Computed values

NbAl2C3 in P63/mmc, No. 194
functional: r2SCAN+rVV10
magnetic moment: 0.00 μ_B/atom

CoMn2O5 in Cc, No. 9
functional: r2SCAN+U
magnetic moment: 0.38 μ_B/atom